Calculated properties

| compound | space group | case | method | remark | result |
|---|---|---|---|---|---|
| wurtzite AlN with 8.33% Lu on the cation sublattice | - | (0001)-oriented film at -3% biaxial strain, single Al$_{44}$Lu$_4$N$_{48}$ special quasirandom structure, monodomain | r²SCAN+rVV10 | not checked against measurements | elastic stiffness constant C$_{11}$ 415 GPa; elastic stiffness constant C$_{12}$ 180 GPa; elastic stiffness constant C$_{13}$ 125 GPa; elastic stiffness constant C$_{33}$ 409 GPa; elastic stiffness constant C$_{44}$ 96 GPa |
| wurtzite GaN | P63mc | interstitial H next to interstitial H, charge 0, C3v symmetry, atom: the other of the defect's two H, with 1 H as neighbours | r2SCAN meta-GGA | - | maximum eigenvalue of the atom's 3×3 on-site Hessian block (all other atoms frozen) 38.5 eV/Å²; self-force constant along the middle principal axis with the rest of the lattice frozen 1.89 eV/Å²; smallest eigenvalue of the on-site force-constant matrix with all other atoms held fixed 1.86 eV/Å²; E$_{ZP}$(H) − E$_{ZP}$(D) in the harmonic approximation 71 meV |
| gas-phase reaction SiI4 + HF → SiFI3 + HI | - | - | CCSD(T)//PBE0-D3(BJ) | not checked against measurements; the barrier from the reactants' complex may be much higher | Δ‡H (one step, 298 K, from separated reactants) 132.3 kJ/mol |
| ligand substitution in aqueous medium according to [Cu(H$_2$O)$_4$]⁺ + HS⁻ → [Cu(HS)(H$_2$O)] + 3 H$_2$O | - | ligand, in any protonation state: sulfide | ωB97M-V/SMD//B3LYP-D4 with 12 explicit outer waters | this method missed its lab check; the method's mean absolute error on like measurements is 1.8 log units | decadic logarithm of the complexation constant at 25 °C 9.8; ΔG° of reaction at 25 °C -56.0 kJ/mol |
| aqueous deprotonation step [WO$_2$(C$_3$H$_2$O$_4$)(OH)(H$_2$O)]⁻ → [WO$_2$(C$_3$H$_2$O$_4$)(OH)$_2$]²⁻ + H⁺ | - | ligand, in any protonation state: malonate | PBE0-D3(BJ)/SMD//B3LYP-D4 with 12 explicit outer waters | the same calculation in ωB97M-V/SMD missed its lab check; the method's mean absolute error on like measurements is 2.2 log units | ionisation constant pKa at 25 °C 2.6 |
| an isolated pair of neutral Co and Rh atoms | - | lowest electronic state found, classical scattering by the repulsive part of the potential, by centre-of-mass energy | scalar-relativistic r²SCAN | not checked against measurements | momentum-transport cross section for collisions at 100 eV 3.73 Å²; momentum-transport cross section for collisions at 300 eV 2.41 Å²; momentum-transport cross section for collisions at 1000 eV 1.37 Å²; momentum-transport cross section for collisions at 3000 eV 0.749 Å² |
| gas-phase dissociative ionization e⁻ + GaMe2(OtBu) → GaMe(OtBu)⁺ + CH3 + 2 e⁻ | - | - | r²SCAN-D4//ωB97X-D3(BJ) | not checked against measurements | 0 K thermochemical limit for the reaction 9.21 eV |
| gaseous SnMe3(OPh) | - | name: trimethyl(phenoxo)tin | binary-encounter-Bethe (BEB) theory on Hartree-Fock orbitals with an ωB97M-V threshold | not checked against measurements | total ionisation cross section σ$_{ion}$ for 50 eV electrons 24.7 Å²; total ionisation cross section σ$_{ion}$ for 70 eV electrons 26.2 Å²; total ionisation cross section σ$_{ion}$ for 100 eV electrons 25.4 Å²; total ionisation cross section σ$_{ion}$ for 200 eV electrons 20.1 Å²; total ionisation cross section σ$_{ion}$ for 500 eV electrons 11.8 Å²; total ionisation cross section σ$_{ion}$ for 1000 eV electrons 7.11 Å² |
| amorphous InGaZnO4 (cooled at 270 K/ps) | - | O atom (bonded to 2 Ga and 1 Zn; 3.09 Å from the defect) at interstitial H (charge -1; as H on metal; nearest metals Ga at 1.7 Å, Ga at 1.8 Å, Ga at 2.5 Å, In at 2.8 Å and Ga at 3.2 Å) | HSE06 on r²SCAN geometries | such values missed their lab check; a learned potential made the glass; usually not the lowest form at this charge; includes a lasting rearrangement of the glass | ¹⁷O quadrupolar coupling constant C_Q 5.74 MHz |
| Mg-substituted perovskite SrHfO$_3$ (1 Mg on Sr sites per 8 formula units) | - | stress-free, space group Pm, pseudocubic axes a ≤ b ≤ c | PBEsol on r²SCAN+rVV10 geometries | not checked against measurements | mean Z*$_{aa}$(Sr) 2.49 e; average Born effective charge of Sr along the b axis 2.51 e; Born effective charge along c averaged over all Sr ions 2.48 e; mean Z*$_{aa}$(Mg) 2.25 e; average Born effective charge of Mg along the b axis 1.99 e; Born effective charge along c averaged over all Mg ions 2.19 e |
| transition state of the gas-phase oxidative addition Ru(dmbd)(CO)2 + NH3 → RuH(dmbd)(NH2)(CO)2 | - | singlet path; dmbd: 2,3-dimethylbutadiene | ωB97X-D3(BJ) | - | breaking nitrogen–hydrogen bond distance 1.67 Å; Mayer bond order for the N-H bond being cleaved 0.30; incipient Ru–N bond distance 2.15 Å; Mayer bond order of the incipient Ru···N bond 0.63; incipient Ru–H bond distance 1.61 Å; Mayer bond order of the incipient Ru···H bond 0.58 |
| Ga-Zn-O in the amorphous phase (Ga:Zn at. ratio 2:1) | - | H atom (neighbours Zn at 1.79 Å (which has 4 O), Zn at 1.93 Å (4 O); nearest O at 2.31 and 2.39 Å) with the most spin in its sphere at interstitial H (charge 0; as H on metal; nearest metals Zn at 1.8 Å, Zn at 1.9 Å, Zn at 2.8 Å, Zn at 3.1 Å and Ga at 3.3 Å) | r2SCAN meta-GGA | a learned potential made the glass; this form is never the stable one in HSE06 | isotropic hyperfine coupling a$_{iso}$(¹H) 946 MHz; ¹H HFCC (smallest-magnitude principal component) 943 MHz; intermediate-magnitude principal value of the ¹H hyperfine tensor 946 MHz; ¹H A-tensor principal value (largest by absolute value) 949 MHz |